Calculated properties

monoclinic TaP$_{2}$ (tantalum diphosphide) (space group C2/m), (110) surface plane by r2SCAN => workfunction 5.19 eV